crystal; case; method; remark; core-level Zr 3d5/2 binding energy (from the vacuum level of the adsorbate-free surface, calibrated to one measured line) [eV]
bare monoclinic ZrO2(-111); "surface Zr atom (bonded to 6 O and 2 H, and to B of the adsorbate; 1.3 Å below the adsorbate-free surface's top heavy atom) beside reacted B2H6 (rearranged), coverage 0.75 per nm²"; PBEsol ΔSCF on r2SCAN+rVV10 geometries; "its lab check passed, but had no case like this; its calibration, in a metal, may not carry over; other products may be lower; less sure for a transition metal in a compound"; 186.46
(101)-oriented α-cristobalite SiO2 with a single-silanol surface concentration of 4.9 × 10¹⁴ cm⁻²; Zr atom (bonded to 4 I, and to O of the surface) of intact adsorbed ZrI4, adsorbed at an areal density of 0.61/nm²; PBEsol ΔSCF on r2SCAN+rVV10 geometries; "its lab check passed, but had no case like this; its calibration, in a metal, may not carry over; less sure for a transition metal in a compound"; 187.05